Simulation summary

- half-OH, half-H terminated Si(100)-(2×1) surface (one of each per dimer, every OH on the same side of the row), etch step (*Si)2(*SiH)Si(OH) + HF(g) → (*Si)2(*SiH)SiF + H2O(g) (HF replacing OH), 1.18 nm² cell: transition-state theory on ωB97M-V//r2SCAN+rVV10 with a CCSD(T) cluster correction (remark: r2SCAN+rVV10 missed its lab check on barriers) log10 of the rate per empty site in s⁻¹ for gas-phase reactant at 1 Torr crossing the barrier at 25 °C -4.9, log10 of the rate per empty site in s⁻¹ for gas-phase reactant at 1 Torr crossing the barrier at 250 °C -2.0, log10 of the rate per empty site in s⁻¹ for gas-phase reactant at 1 Torr crossing the barrier at 600 °C -0.4, log10 of the unimolecular rate constant in s⁻¹ at 25 °C, adsorbed state to transition state -4.9, log10 of the unimolecular rate constant in s⁻¹ at 250 °C, adsorbed state to transition state 2.4, log10 of the unimolecular rate constant in s⁻¹ at 600 °C, adsorbed state to transition state 6.2
- clean Si0.5Ge0.5(001)-(2×1) strained to Si (−2.0%), reaction AsH3(g) → AsH2* + H* (dissociative adsorption) at the two atoms of one dimer (bare Ge and bare Ge), 2.36 nm² cell: transition-state theory on r2SCAN+rVV10 (remark: this method missed its lab check on barriers; one random arrangement of the alloy) base-10 logarithm of the per-site rate (s⁻¹, per free site) of barrier crossing from the gas at 1 Torr and 400 °C 2.6, base-10 logarithm of the per-site rate (s⁻¹, per free site) of barrier crossing from the gas at 1 Torr and 600 °C 2.6, base-10 logarithm of the per-site rate (s⁻¹, per free site) of barrier crossing from the gas at 1 Torr and 800 °C 2.7, base-10 logarithm of the per-site rate (s⁻¹, per free site) of barrier crossing from the gas at 1 Torr and 1000 °C 2.7, log10 of the rate coefficient in s⁻¹ for crossing the barrier out of the adsorbed state at 400 °C 7.1, log10 of the rate coefficient in s⁻¹ for crossing the barrier out of the adsorbed state at 600 °C 8.4
- SiO2(0001) (α-quartz, 9.7 geminal SiOH/nm²), etch step (*O)2Si(OH)2 + H3PO4(g) → (*O)Si(OH)2(OPO(OH)2) + *OH (H3PO4 breaking the Si-O back bond), 1.44 nm² cell: transition-state theory on rev-vdW-DF2//r2SCAN+rVV10 (remark: r2SCAN+rVV10 missed its lab check on barriers) log10 reaction rate (s⁻¹ per free site, from gas, 1 Torr, 250 °C) -10.3, log10 reaction rate (s⁻¹ per free site, from gas, 1 Torr, 600 °C) -6.5, common logarithm of the rate coefficient in s⁻¹ for crossing the barrier from the adsorbed state at 25 °C -20.1, common logarithm of the rate coefficient in s⁻¹ for crossing the barrier from the adsorbed state at 250 °C -6.6, common logarithm of the rate coefficient in s⁻¹ for crossing the barrier from the adsorbed state at 600 °C 0.5
- otherwise Cl-covered Ge(001) with a (2×1) reconstruction, reaction PH3(g) → PH2* + H* (dissociative adsorption) at the two atoms of one dimer (bare Ge and bare Ge), 2.56 nm² cell: transition-state theory on rev-vdW-DF2//r2SCAN+rVV10 (remark: r2SCAN+rVV10 missed its lab check on barriers) base-10 logarithm of the per-site rate (s⁻¹, per free site) of barrier crossing from the gas at 1 Torr and 400 °C 3.0, base-10 logarithm of the per-site rate (s⁻¹, per free site) of barrier crossing from the gas at 1 Torr and 500 °C 2.9, log10 of the rate coefficient in s⁻¹ for crossing the barrier out of the adsorbed state at 300 °C 3.0, log10 of the rate coefficient in s⁻¹ for crossing the barrier out of the adsorbed state at 400 °C 4.4, log10 of the rate coefficient in s⁻¹ for crossing the barrier out of the adsorbed state at 500 °C 5.4